formula & space group & functional & remark & ΔE$_{f}$ [eV atom⁻¹] \\
\hline
calcium aluminum iron oxide (Ca$_{6}$AlFeO$_{2}$) & Fm-3m & r2SCAN & - & -1.13 \\
CoPt$_{3}$ intermetallic & P4/mmm & PBEsol & - & -0.06 \\
Si$_{4}$CSn$_{2}$Ge & P1 & optB88-vdW & doubtful: it includes the strain energy of another functional's geometry & 0.34 \\
NbSn intermetallic & P2$_{1}$3 & PET-OMat-S (machine-learned potential) & - & -0.09 \\
Sn₃SSeTe & Imm2, orthorhombic & r2SCAN+rVV10+SOC & doubtful: it includes the strain energy of another functional's geometry & -0.36 \\
palladium germanide (PdGe) & F-43m & optB88-vdW & - & 0.01 \\
calcium palladium silver antimonide (Ca$_{2}$Pd$_{4}$AgSb$_{3}$) & P-4m2 & LDA & doubtful: it includes the strain energy of another functional's geometry & -0.66 \\
CaRh3Sn2 & P6/mmm & PET-MAD-S 1.6 (machine-learned potential) & - & -0.57 \\